compound & space group & lab value & theory & result \\
\hline
RhZrSi & #62 & - & DFT (r2SCAN) & crystallographic density D$_x$ 7.69 g/cm³; E$_{compound}$ − E$_{competing}$ phases -81 meV per atom; cohesive energy per atom 6.43 eV/atom; DOS at E$_F$ 0.61 per eV per atom \\
LiN & #47 & - & DFT (r2SCAN) & crystallographic density D$_x$ 1.92 g/cm³; E$_{compound}$ − E$_{competing}$ phases -43 meV per atom; cohesive energy per atom 3.57 eV/atom; DOS at E$_F$ 0.20 per eV per atom \\
HgMgAsO$_4$ & #2 & - & r2SCAN+rVV10 & crystallographic density D$_x$ 6.17 g/cm³; E$_{compound}$ − E$_{competing}$ phases 7 meV per atom; cohesive energy per atom 4.16 eV/atom \\
Zr$_2$LaKO$_6$ & #8 & - & DFT (r2SCAN) & crystallographic density D$_x$ 5.44 g/cm³; E$_{compound}$ − E$_{competing}$ phases 4 meV per atom; cohesive energy per atom 6.79 eV/atom \\
HgBaGe$_2$Se$_6$ & #1 & - & DFT (PBE) & crystallographic density D$_x$ 5.36 g/cm³; E$_{compound}$ − E$_{competing}$ phases 17 meV per atom; cohesive energy per atom 3.17 eV/atom \\
hexagonal antiperovskite BiBa$_3$N & - & - & r2SCAN+rVV10 & crystallographic density D$_x$ 6.30 g/cm³; E$_{compound}$ − E$_{competing}$ phases -160 meV per atom; cohesive energy per atom 3.89 eV/atom \\
AlTc$_3$MoB$_4$ & #25 & - & DFT (r2SCAN) & crystallographic density D$_x$ 8.23 g/cm³; E$_{compound}$ − E$_{competing}$ phases 31 meV per atom; cohesive energy per atom 6.32 eV/atom; DOS at E$_F$ 0.40 per eV per atom \\
Tl$_3$CdTb$_2$ & #65 & - & DFT (r2SCAN) & crystallographic density D$_x$ 11.08 g/cm³; DOS at E$_F$ 0.551 per eV per atom \\
Y2O2(O2) & P-3m1 & - & r2SCAN+rVV10 & crystallographic density D$_x$ 4.96 g/cm³; E$_{compound}$ − E$_{competing}$ phases 133 meV per atom; cohesive energy per atom 6.51 eV/atom \\
CrN & P63/mmc & CrN (NaCl type, Fm-3m): cohesive energy 5.14 eV per atom; CrN (cubic, Fm-3m): density 6.14 g/cm³ (theoretical) & DFT (r2SCAN) & crystallographic density D$_x$ 6.20 g/cm³; E$_{compound}$ − E$_{competing}$ phases 22 meV per atom; cohesive energy per atom 4.98 eV/atom \\
TlPN2 & R32 & - & r2SCAN+rVV10 & crystallographic density D$_x$ 8.52 g/cm³; cohesive energy per atom 4.12 eV/atom \\
Li2GeS3 & Imm2 & - & DFT (r2SCAN) & crystallographic density D$_x$ 2.51 g/cm³; E$_{compound}$ − E$_{competing}$ phases 16 meV per atom; cohesive energy per atom 3.66 eV/atom \\